DFT results

RbLiS2 (space group P3m1) / r2SCAN / electron effective mass 0.72 m_e